Within harmonic transition-state theory on r2SCAN+rVV10//rev-vdW-DF2, the decomposition of adsorbed SiHN(C(CH₃)(NCH₃))(CH₃) to adsorbed SiN(C(CH₃)(NCH₃))(CH₃) and adsorbed H over Ru(0001) (remark: the same calculation in rev-vdW-DF2 missed its lab check on barriers) is found to have a decadic logarithm of the forward rate coefficient in s⁻¹ at 200 °C of 10.9, a decadic logarithm of the forward rate coefficient in s⁻¹ at 300 °C of 11.3, a decadic logarithm of the forward rate coefficient in s⁻¹ at 400 °C of 11.6 and a log10 of the reverse rate constant in s⁻¹ at 300 °C, per site at unit coverages of 9.3.
the elementary step SiH₃* + * → SiH₂* + H* on Mo(321) was studied in harmonic transition-state theory on RPBE//rev-vdW-DF2, where its decadic logarithm of the forward rate coefficient in s⁻¹ at 200 °C equals 12.8, its decadic logarithm of the forward rate coefficient in s⁻¹ at 300 °C equals 12.9, its decadic logarithm of the forward rate coefficient in s⁻¹ at 400 °C equals 13.0 and its log10 of the reverse rate constant in s⁻¹ at 300 °C, per site at unit coverages equals 8.0.